Calculated properties

| Crystal | Symmetry | Theory | Result |
|---|---|---|---|
| α-GeS | - | r2SCAN+rVV10 | me* along a 0.15 m_0; electron effective mass along c 0.76 m_0; electron effective mass along [010] 0.95 m_0 |
| protactinium titanium iodide (PaTiI6) | P-31m | r2SCAN+U+rVV10 | electron effective mass in the ab plane 45 m_0; electron effective mass along c 2.6 m_0 |
| Na2V(CO3)(PO4) | P21 | r2SCAN+U | electron effective mass along [010] 3.1 m_0 |
| rubidium strontium cadmium bromide (Rb3SrCd2Br9) | P-3m1 | r2SCAN+rVV10 | electron effective mass in the ab plane 0.28 m_0; electron effective mass along c 0.40 m_0 |
| C6H8N6 | C2/c | r2SCAN+rVV10 | electron effective mass along [010] 2.6 m_0; me* (⊥ bc) 3.6 m_0; electron effective mass along c 22 m_0 |
| IrSI | Pmmn | r2SCAN+rVV10 | electron effective mass along [010] 0.14 m_0; me* along a 3.4 m_0; electron effective mass along c 13 m_0 |
| C6H4F2 | P21/c | r2SCAN+rVV10 | electron effective mass along [010] 3.1 m_0; electron effective mass along an axis tilted 3 degrees from [10−1] 8.7 m_0; effective mass of conduction electrons along a direction inclined 21° to the reciprocal lattice vector a* 13 m_0 |
| Li5PS4Cl2 | Amm2 | r²SCAN | electron effective mass along [010] 0.70 m_0; me* along a 1.4 m_0; electron effective mass along c 3.7 m_0 |
| SrPd(PO4)2 | P-3 | r²SCAN | electron effective mass in the ab plane 14 m_0; electron effective mass along c 44 m_0 |
| yttrium indium hafnium selenide (Y3In3HfSe8) | R-3m | r2SCAN+rVV10 | electron effective mass in the ab plane 0.40 m_0; electron effective mass along c 8.8 m_0 |
| CsPSeS2 | Immm | r2SCAN+rVV10 | electron effective mass along c 0.90 m_0; me* along a 1.1 m_0; electron effective mass along [010] 2.5 m_0 |
| C14H11N2O11Tb | P-1 | r2SCAN+rVV10 | electron effective mass along a direction 21° from the reciprocal axis c* 3.2 m_0; conduction-band effective mass at 26° to the b direction 7.4 m_0; effective mass of conduction electrons along a direction inclined 15° to the reciprocal lattice vector a* 13 m_0 |